Within HSE, Rh substituting for Co in TaRuCoPt (Pmmm) (1 in 8) is found to have a substitution energy of -1.38 eV. The B_{C} defect in MoMnGaC (P63mc, hexagonal) (substituted fraction x = 1/8) was studied in GGA-PBEsol, where its substitution energy equals -0.08 eV. Within HSE, the N_{S} defect in Pt4SSe6Te (P1, triclinic) (substituted fraction x = 1/4) (remark: doubtful: it includes the strain energy of another functional's geometry) is found to have a substitution energy of 4.10 eV. The Y_{La} defect in rhombohedral LaCoO3 (substituted fraction x = 1/8) was studied in HSE, where its substitution energy equals 0.07 eV. Be substituting for Ga in Ga2S2Te (I41md) (1 in 16) was studied in HSE, where its substitution energy equals 0.80 eV. Within vdW-DF3-opt1, the Si_{Ga} defect in defect stannite ZnGa2Se4 (substituted fraction x = 1/10) (remark: doubtful: it includes the strain energy of another functional's geometry) is found to have a substitution energy of 1.64 eV. Within r2SCAN+D3(BJ)-ATM, the Hf_{Zr} defect (site 4 of 4) in Zr5Te6 (P-3m1, trigonal) (substituted fraction x = 1/15) is found to have a substitution energy of 0.52 eV. Within r2SCAN+rVV10, the Pt_{Ta} defect in TaS2 (R-3m, rhombohedral) (substituted fraction x = 1/8) is found to have a substitution energy of 3.17 eV. P substituting for S in Zn4S2SeTe (P-4m2) (1 in 8) was studied in SevenNet-0+D3(BJ) (machine-learned potential), where its substitution energy equals 1.54 eV. Within GGA-PBEsol, the Li_{Cd} defect in α-CdP2 (substituted fraction x = 1/8) is found to have a substitution energy of 0.16 eV. The Ta_{Nb} defect in NbIr (P4/mmm, tetragonal) (substituted fraction x = 1/16) was studied in HSE, where its substitution energy equals -0.28 eV. The Pb_{B} defect (4-fold site) in MgB4 (Pnma, orthorhombic) (substituted fraction x = 1/32) was studied in HSE (remark: doubtful: it includes the strain energy of another functional's geometry), where its substitution energy equals 6.53 eV. The Ni_{Pt} defect in pyrite-type PtP2 (Pa-3, cubic) (substituted fraction x = 1/8) was studied in GGA-PBEsol, where its substitution energy equals 1.16 eV. The Bi_{Pb} defect (site 2 of 5) in Pb5Sn2Se2Te5 (Cm, monoclinic) (substituted fraction x = 1/15) was studied in optB88-vdW (remark: doubtful: it includes the strain energy of another functional's geometry), where its substitution energy equals 1.10 eV. Within rev-vdW-DF2, the Br_{S} defect in 2H-SnS2 (P-3m1, trigonal) (substituted fraction x = 1/18) is found to have a substitution energy of -0.06 eV. The Ga_{Sn} defect in SnGe5SeTe5 (P1, triclinic) (substituted fraction x = 1/4) was studied in optB88-vdW (remark: doubtful: it includes the strain energy of another functional's geometry), where its substitution energy equals 0.37 eV. Within LDA, the Al_{Pb} defect (site 2 of 2) in Pb3SnS4 (Cmmm, orthorhombic) (substituted fraction x = 1/12) is found to have a substitution energy of -0.26 eV. Within HSE06+D3(BJ), P substituting for Te (site 1 of 2) in Zr3SSe3Te2 (P3m1) (1 in 8) is found to have a substitution energy of 1.22 eV. Within GGA-PBEsol, the As_{Cu} defect in stannite-type Cu2ZnSnSe4 (substituted fraction x = 1/10) (remark: doubtful) is found to have a substitution energy of 2.26 eV. Within LDA, the Sn_{Mg} defect in MgSc3Au2 (Pmc21, orthorhombic) (substituted fraction x = 1/4) (remark: doubtful: it includes the strain energy of another functional's geometry) is found to have a substitution energy of -0.42 eV. Within r2SCAN+SOC, the Si_{Ga} defect (next to 4 As) in In2GaAs2Sb (Pmm2, orthorhombic) (substituted fraction x = 1/4) (remark: doubtful: it includes the strain energy of another functional's geometry) is found to have a substitution energy of 1.39 eV. Within PET-OMat-S (machine-learned potential), the Nb_{Mo} defect in MoPd6Zn (P4/mmm, tetragonal) (substituted fraction x = 1/4) is found to have a substitution energy of -1.59 eV. Within SevenNet-l3i5 (machine-learned potential), the F_{O} defect (site 5 of 8) in Hf2SnGeO8 (Pm, monoclinic) (substituted fraction x = 1/16) is found to have a substitution energy of 0.10 eV. Within HSE, Au substituting for Ru (next to 3 Pt and 9 Ru) in Ru5Pt (P-62m) (1 in 30) is found to have a substitution energy of 1.81 eV.